Computed values

Formula & System & Theory & Remark & q (stable for all EF in the bixbyite In2O3 gap) [e] \\
\hline
extra hydrogen atom in an interstitial position near the boundary between Al2O3 (amorphous) and In2O3(001) (bixbyite) & 1.3 Å into the bixbyite In2O3 from interface 2, bonded to 1 O at charge +1, bonded to 1 In at charge -1 & TASK & one site in one model; shallow levels aren't counted & 1 \\